Formula; Symmetry; Case; Functional; Remark; ΔE_f [eV]
Ti₁₂AgIn₃; P4/mmm; neutral In-site vacancy (site 1 of 2), 32 atoms per supercell, pure elements as reference; PET-OMAD-S (machine-learned potential); -; 3.10
TaPt₉Cu₂; P4/mmm; neutral Pt-site vacancy (site 1 of 4), 24 atoms per supercell, pure elements as reference; r2SCAN+SOC; doubtful: it includes the strain energy of another functional's geometry; 1.49
ScNi7; P-6m2; neutral Ni vacancy (site 2 of 3), 24-atom cell, Sc-rich; DFT-PBEsol; -; 1.02
MgSc₄Ir₂Cu; R3̄m; neutral Sc-site vacancy (next to 1 Cu, 4 Ir, 3 Mg and 6 Sc), 32 atoms per supercell, pure elements as reference; r2SCAN+SOC; doubtful: it includes the strain energy of another functional's geometry; 1.02
Sr₃PbTe₄; Pmmm; neutral H interstitial, 32 atoms per supercell, pure elements as reference; DFT-HSE06; doubtful: it includes the strain energy of another functional's geometry; 1.83
RuCuZn₂; C2/m; neutral Zn on the Cu site, 36 atoms per supercell, pure elements as reference; r2SCAN+rVV10; doubtful: it includes the strain energy of another functional's geometry; 0.04
AgCuHgGeTe₄; I4̄; neutral Ge on the Ag site, 32 atoms per supercell, pure elements as reference; PBEsol+D3(BJ); doubtful: it includes the strain energy of another functional's geometry; 0.45
Nb6PdGa; Pm-3; neutral Pd-on-Ga antisite, 32-atom cell, from the pure elements; DFT-r2SCAN; -; -0.10
TiCu₂Al; P4mm; neutral Cu-site vacancy (next to 1 Al, 4 Cu and 4 Ti), 48 atoms per supercell, pure elements as reference; DFT-PBEsol; doubtful; 1.29
WMo₈Pt₃; P2/m; neutral Pt-site vacancy (next to 10 Mo and 2 W), 24 atoms per supercell, pure elements as reference; DFT-HSE06; doubtful: it includes the strain energy of another functional's geometry; 4.56
PtCu₂Al₂; P3m1; neutral Pt-site vacancy, 30 atoms per supercell, pure elements as reference; DFT-PBEsol; -; 2.96
La2Ir4AlSn3; P-4m2; neutral La vacancy, 30-atom cell, from the pure elements; PET-MAD-S 1.6 (machine-learned potential); -; 4.08
WMo₅N₆; R32; neutral W-site vacancy, 48 atoms per supercell, pure elements as reference; DFT-HSE06; doubtful: it includes the strain energy of another functional's geometry; -1.69
GaAl₅PAs₅; Pmm2; neutral Al on the As site (site 5 of 5), 24 atoms per supercell, pure elements as reference; PBEsol+D3(BJ); doubtful: it includes the strain energy of another functional's geometry; 3.62
Ca3Au4Ge2; C2/m; neutral Au vacancy (9-fold site), 36-atom cell, from the pure elements; DFT-HSE06; doubtful: it includes the strain energy of another functional's geometry; 1.36
La₆As₂SeS₃; C2/m; neutral S-site vacancy (site 1 of 2), 36 atoms per supercell, pure elements as reference; DFT-r2SCAN; -; 5.41
Lu₄B₃C₄; P2/m; neutral Lu-site vacancy (5-fold site), 44 atoms per supercell, pure elements as reference; DFT-r2SCAN; doubtful: it includes the strain energy of another functional's geometry; 5.64
Pb₄SSe₃; Imm2; neutral S-site vacancy, 32 atoms per supercell, pure elements as reference; DFT-HSE06; doubtful: it includes the strain energy of another functional's geometry; 2.34
Mo₂CoNi; P4/mmm; neutral Co-site vacancy, 32 atoms per supercell, pure elements as reference; PET-OMat-S (machine-learned potential); -; 2.06
Au₂Ag₃; C2/m; neutral B interstitial, Ag-rich environment, 30 atoms per supercell; PET-OMat-S (machine-learned potential); -; 1.81
alpha-Cs₂CdI₄; -; neutral I-site vacancy (5-fold site), 28 atoms per supercell, pure elements as reference; DFT (LDA); doubtful: it includes the strain energy of another functional's geometry; 3.07
Ag₃Sn; P6₃/mmc; neutral Sn on the Ag site, Sn-rich environment, 24 atoms per supercell; DFT-HSE06; doubtful: it includes the strain energy of another functional's geometry; 0.75
TiSn4Se10; P-3m1; neutral Se vacancy (site 5 of 5), 45-atom cell, from the pure elements; r2SCAN+rVV10; -; 1.51
Ba₂In₅Ga₃; P4̄m2; neutral Ga-site vacancy (4-fold site), 30 atoms per supercell, pure elements as reference; DFT-r2SCAN; -; 0.54